Simulation summary

At the TASK on r²SCAN geometries level, InGaZnO4 (R3m) with W on 25% of the In sites (3.1×10²¹ cm⁻³) (crystal with Ga and Zn in separate layers, periodic array of neutral dopants, at the undoped r2SCAN lattice, no spin-orbit coupling) (remark: not checked against measurements; dopant states pin the Fermi level, so the carrier count is an estimate) shows a supercell magnetic moment per dopant atom of 2.98 μB, a local magnetization on W of 2.38 μB and a magnetic moment μNN on the neighbors of W of -0.07 μB.
At the r2SCAN level, B-substituted 4H-SiC (P63mc, dopant concentration 3.8×10²⁰ cm⁻³, 0.781% of C positions) (periodic neutral impurity centers of 3m symmetry, pseudo-cubic site with a first shell of 4 Si, pristine r2SCAN lattice vectors, non-SOC calculation) (remark: not checked against measurements; another form is close in energy, and other methods may prefer it; its carriers are neither clearly free nor bound) shows a supercell magnetic moment per dopant atom of 0.50 μB, a local magnetization on B of 0.07 μB and a magnetic moment μNN on the neighbors of B of 0.04 μB.
According to LAK on r²SCAN geometries, SnO2 (P42/mnm) with W on 2.08% of the Sn sites (5.7×10²⁰ cm⁻³) (periodic array of neutral dopants, at the undoped r2SCAN lattice, no spin-orbit coupling) (remark: not checked against measurements) has a supercell magnetic moment per dopant atom of 1 μB, a local magnetization on W of 0.80 μB and a magnetic moment μNN on the neighbors of W of -0.05 μB.
At the r2SCAN level, cerium-doped R3m InGaZnO₄ with a dopant concentration of 3.1×10²¹ cm⁻³ (25% of the gallium sites) (Ga and Zn ordered into separate layers, periodic impurities in the neutral charge state, lattice vectors from r2SCAN before doping, SOC off) (remark: not checked against measurements; its carriers are neither clearly free nor bound) shows a supercell magnetic moment per dopant atom of 0.79 μB, a local magnetization on Ce of 0.57 μB and a magnetic moment μNN on the neighbors of Ce of -0.04 μB.
At the HSE06 on r²SCAN geometries level, heavily B-doped 4H-SiC (P6_3mc) with 6.25% substitution on the C sublattice (3.0×10²¹ cm⁻³) (periodic neutral impurity centers of 3m symmetry, pseudo-cubic site with a first shell of 4 Si, pristine r2SCAN lattice vectors, non-SOC calculation) (remark: not checked against measurements; another form is close in energy, and other methods may prefer it; its carriers are neither clearly free nor bound) shows a supercell magnetic moment per dopant atom of 0.78 μB, a local magnetization on B of 0.19 μB and a magnetic moment μNN on the neighbors of B of 0.13 μB.
At the TASK on r²SCAN geometries level, tungsten-doped R3m InGaZnO₄ with a dopant concentration of 3.1×10²¹ cm⁻³ (25% of the gallium sites) (Ga and Zn ordered into separate layers, periodic C1h impurity centers in the neutral charge state, lattice vectors from r2SCAN before doping, SOC off) (remark: not checked against measurements; another form is close in energy, and other methods may prefer it; dopant states pin the Fermi level, so the carrier count is an estimate) shows a supercell magnetic moment per dopant atom of 2.88 μB, a local magnetization on W of 2.09 μB and a magnetic moment μNN on the neighbors of W of 0.07 μB.
At the r2SCAN level, niobium-doped R3m InGaZnO₄ with a dopant concentration of 1.4×10²¹ cm⁻³ (11.1% of the zinc sites) (crystal with Ga and Zn in separate layers, periodic array of neutral dopants, at the undoped r2SCAN lattice, site symmetry m) (remark: not checked against measurements) shows a supercell magnetic moment per dopant atom of 1.82 μB.
At the r2SCAN level, cerium-doped R3m InGaZnO₄ with a dopant concentration of 1.4×10²¹ cm⁻³ (11.1% of the gallium sites) (Ga and Zn ordered into separate layers, periodic impurities in the neutral charge state, lattice vectors from r2SCAN before doping, SOC off) (remark: not checked against measurements; dopant states pin the Fermi level, so the carrier count is an estimate) shows a supercell magnetic moment per dopant atom of 0.86 μB, a local magnetization on Ce of 0.59 μB and a magnetic moment μNN on the neighbors of Ce of -0.04 μB.
At the TASK on r²SCAN geometries level, heavily doped Si (Fd-3m) with N substituting for 1.85% of the host atoms (9.2×10²⁰ cm⁻³) (periodic doping, neutral charge state, lattice vectors held at pristine r2SCAN values, 3m symmetry at the dopant, SOC off) (remark: not checked against measurements; another form is close in energy, and other methods may prefer it) shows a supercell magnetic moment per dopant atom of 1 μB, a local magnetization on N of 0.06 μB and a magnetic moment μNN on the neighbors of N of 0.28 μB.
At the r2SCAN level, hexagonal GaN (P63mc) in which Si substitutes for 2.08% of the N (dopant concentration 9.2×10²⁰ cm⁻³) (periodic dopants in the neutral charge state, lattice vectors of the r2SCAN-relaxed undoped host, spin-orbit effects omitted) (remark: not checked against measurements) shows a supercell magnetic moment per dopant atom of 1 μB, a local magnetization on Si of 0.18 μB and a magnetic moment μNN on the neighbors of Si of 0.15 μB.
According to r2SCAN, 4H-SiC (P63mc) with In on 6.25% of the Si sites (3.0×10²¹ cm⁻³) (periodic array of neutral dopants, site beside 4 C (hexagonal), at the undoped r2SCAN lattice, site symmetry 3m, no spin-orbit coupling) (remark: not checked against measurements; another form is close in energy, and other methods may prefer it; its carriers are neither clearly free nor bound) has a supercell magnetic moment per dopant atom of 0.54 μB, a local magnetization on In of 0.06 μB and a magnetic moment μNN on the neighbors of In of 0.27 μB.
According to TASK on r²SCAN geometries, In₂O₃ (Ia-3) doped on In sites at an atomic ratio Nb/(Nb + In) = 6.25% (1.9×10²¹ cm⁻³) (periodic supercell, dopant charge state q = 0, site next to 6 O, undoped r2SCAN cell parameters, site point group 2, SOC not included) (remark: not checked against measurements; another form is close in energy, and other methods may prefer it) has a supercell magnetic moment per dopant atom of 1.05 μB, a local magnetization on Nb of 0.81 μB and a magnetic moment μNN on the neighbors of Nb of -0.08 μB.
At the r2SCAN level, heavily N-doped 4H-SiC (P6_3mc) with 2.78% substitution on the Si sublattice (1.3×10²¹ cm⁻³) (r2SCAN cell dimensions of the dopant-free crystal, periodic neutral dopants, k site 4-fold coordinated by C, local point group m, spin-orbit effects excluded) (remark: not checked against measurements; another form is close in energy, and other methods may prefer it) shows a supercell magnetic moment per dopant atom of 1 μB, a local magnetization on N of 0.23 μB and a magnetic moment μNN on the neighbors of N of 0.27 μB.
At the r2SCAN level, carbon-doped InP (F-43m) with a dopant concentration of 7.3×10²⁰ atoms/cm³ (3.7% of the indium replaced) (periodic array of neutral dopants, at the undoped r2SCAN+rVV10 lattice, site symmetry 3m, no spin-orbit coupling) (remark: not checked against measurements; another form is close in energy, and other methods may prefer it) shows a supercell magnetic moment per dopant atom of 1 μB, a local magnetization on C of 0.33 μB and a magnetic moment μNN on the neighbors of C of 0.02 μB.
At the r2SCAN level, 4H-SiC (P63mc) with In on 2.78% of the C sites (1.3×10²¹ cm⁻³) (periodic array of neutral dopants, site beside 4 Si (hexagonal), at the undoped r2SCAN lattice, site symmetry 3m, no spin-orbit coupling) (remark: not checked against measurements; another form is close in energy, and other methods may prefer it) shows a supercell magnetic moment per dopant atom of 0.66 μB, a local magnetization on In of 0.14 μB and a magnetic moment μNN on the neighbors of In of 0.13 μB.
At the LAK on r²SCAN geometries level, heavily nitrogen-doped SiGe (F-43m, 1.5×10²¹ dopant atoms/cm³ on 6.25% of the germanium sites) (ordered alloy at its undoped r2SCAN lattice constants, regularly spaced neutral dopants with local 3m symmetry, without spin-orbit effects) (remark: not checked against measurements; another form is close in energy, and other methods may prefer it) shows a supercell magnetic moment per dopant atom of 1 μB, a local magnetization on N of 0.07 μB and a magnetic moment μNN on the neighbors of N of 0.27 μB.
At the r2SCAN level, InGaZnO4 (R3m) with Ti on 11.1% of the Zn sites (1.4×10²¹ cm⁻³) (crystal with Ga and Zn in separate layers, periodic array of neutral dopants, at the undoped r2SCAN lattice, no spin-orbit coupling) (remark: not checked against measurements; dopant states pin the Fermi level, so the carrier count is an estimate) shows a supercell magnetic moment per dopant atom of 0.81 μB, a local magnetization on Ti of 0.70 μB and a magnetic moment μNN on the neighbors of Ti of -0.02 μB.
At the TASK on r²SCAN geometries level, tin-doped InP (F-43m) with a dopant concentration of 3.1×10²⁰ atoms/cm³ (1.56% of the indium replaced) (periodically arranged neutral impurities, cell dimensions from r2SCAN+rVV10 for the undoped crystal, no spin-orbit interaction) (remark: not checked against measurements; its carriers are neither clearly free nor bound) shows a supercell magnetic moment per dopant atom of 0.24 μB, a local magnetization on Sn of 0.05 μB and a magnetic moment μNN on the neighbors of Sn of 0.08 μB.
According to LAK on r²SCAN+rVV10 geometries, hexagonal 2H-MoSe₂ (P63/mmc) with Mo sites 2% occupied by Re (3.2×10²⁰ dopants/cm³) (layered bulk, neutral dopants in a periodic supercell, undoped r2SCAN+rVV10 lattice parameters, without SOC) (remark: not checked against measurements) has a supercell magnetic moment per dopant atom of 0.54 μB, a local magnetization on Re of 0.27 μB and a magnetic moment μNN on the neighbors of Re of 0.01 μB.
According to r2SCAN, heavily silicon-doped GaN (P63mc, 6.25% of the nitrogen replaced, 2.7×10²¹ dopant atoms/cm³) (periodic dopants in the neutral charge state, lattice vectors of the r2SCAN-relaxed undoped host, spin-orbit effects omitted) (remark: not checked against measurements) has a supercell magnetic moment per dopant atom of 0.54 μB, a local magnetization on Si of 0.11 μB and a magnetic moment μNN on the neighbors of Si of 0.10 μB.
At the LAK on r²SCAN geometries level, P42/mnm SnO₂ containing 5.7×10²⁰ Bi atoms/cm³ in place of 2.08% of the Sn atoms (periodic dopants in the neutral charge state, lattice vectors of the r2SCAN-relaxed undoped host, spin-orbit effects omitted) (remark: not checked against measurements) shows a supercell magnetic moment per dopant atom of 1 μB, a local magnetization on Bi of 0.29 μB and a magnetic moment μNN on the neighbors of Bi of 0.61 μB.
At the HSE06 on r²SCAN geometries level, heavily In-doped 4H-SiC (P6_3mc) with 2.08% substitution on the C sublattice (1.0×10²¹ cm⁻³) (periodically repeated neutral dopants, h site coordinated by 4 Si, r2SCAN lattice constants of the pristine host, site symmetry 3m, no SOC) (remark: not checked against measurements; another form is close in energy, and other methods may prefer it) shows a supercell magnetic moment per dopant atom of 1 μB, a local magnetization on In of 0.24 μB and a magnetic moment μNN on the neighbors of In of 0.19 μB.
According to HSE06 on r²SCAN geometries, F-43m 3C-SiC with Ga impurities filling 3.7% of the C sites (N_Ga = 1.8×10²¹ cm⁻³) (periodic dopants in the neutral charge state, lattice vectors of the r2SCAN-relaxed undoped host, spin-orbit effects omitted) (remark: not checked against measurements) has a supercell magnetic moment per dopant atom of 1 μB, a local magnetization on Ga of 0.25 μB and a magnetic moment μNN on the neighbors of Ga of 0.20 μB.
At the LAK on r²SCAN geometries level, β-Ga₂O₃ (C2/m) with substitutional Ti_Ga at a concentration of 3.2×10²¹ cm⁻³ (8.33% of Ga sites) (periodically repeated neutral dopants, site with 6 O neighbors, r2SCAN lattice constants of the pristine host, no SOC) (remark: not checked against measurements) shows a supercell magnetic moment per dopant atom of 0.99 μB, a local magnetization on Ti of 0.87 μB and a magnetic moment μNN on the neighbors of Ti of -0.02 μB.